When polar orthorhombic Hf0.75Zr0.25O2 (space group 29) with cation-site Ba at 3.12% and compensating O vacancies on 1.56% of the O sublattice (zero stress, one Hf23Zr8BaO63 special quasirandom structure (SQS)) is calculated with LDA (remark: not checked against measurements), the lattice constant a is 5.210 Å, the lattice constant b is 4.988 Å and the lattice constant c is 5.031 Å.
We ran r2SCAN on wz-AlN:B,Gd with 12.5% B and 12.5% Gd as percentages of all cation sites (zero stress, one Al36B6Gd6N48 special quasirandom structure (SQS)) (remark: not checked against measurements) and found that its lattice constant a is 3.172 Å and its lattice constant c is 5.025 Å.
We ran LDA on ZnO (wurtzite), Ca content 4.17% of cation sites (zero stress, one Zn46Ca2O48 special quasirandom structure (SQS)) (remark: not checked against measurements) and found that its lattice constant a is 3.208 Å and its lattice constant c is 5.165 Å.
When La-doped zinc-blende Al0.67Sc0.33N (2.08% of cations replaced) (zero stress, one Al31Sc16LaN48 special quasirandom structure (SQS)) is calculated with r2SCAN (remark: not checked against measurements), the lattice constant a is 4.562 Å.